Computed values

RPBE//rev-vdW-DF2 gives direct dissociation of CH* to adsorbed C and adsorbed H over Ir(111) (remark: not checked against measurements) a reaction energy with each species adsorbed separately of 0.54 eV.
ωB97M-V//r²SCAN+rVV10 gives the reaction O-H* + Ru(PhEt)(Et-chd) → O-Ru(PhEt)(Et-chd·H)* (Ru(PhEt)(Et-chd) = (1-ethyl-1,4-cyclohexadiene)(ethylbenzene)ruthenium) on beta-Si3N4 (0001) with 6.0 OH and 6.0 NH groups per nm² (1.50 nm² cell) (remark: not checked against measurements; the slab has a lower form) an adsorbed-product state energy with respect to the isolated reactants of -0.48 eV.
r²SCAN+rVV10//rev-vdW-DF2 predicts that the reaction Al(CH3)2* + TiI4* → Al(CH3)2I* + TiI3* on the Al-terminated Al3Ti(110) surface (remark: the same calculation in rev-vdW-DF2 missed its lab check; may include the slab's own magnetism; the saddle is only one stage's, and another may be higher; DFT didn't follow the whole path; further bonds break past the saddle) has an activation energy Ea (reference: reactants adsorbed separately) of 0.18 eV.
harmonic transition-state theory on r²SCAN+rVV10//rev-vdW-DF2 predicts that the reaction SiH2OC(CH3)(CHC(CH3)(O))* → acac* + SiH2* on Ru(10-15) (acac: acetylacetonate) (remark: the same calculation in rev-vdW-DF2 missed its lab check on barriers; only an estimate, as no saddle converged) has a base-10 logarithm of the forward reaction rate constant in s⁻¹ at 200 °C of 9.0, a base-10 logarithm of the forward reaction rate constant in s⁻¹ at 300 °C of 9.8, a base-10 logarithm of the forward reaction rate constant in s⁻¹ at 400 °C of 10.3 and a log10 of the reverse rate coefficient in s⁻¹ per surface site at 300 °C, for unit coverages of the reacting species of 9.0.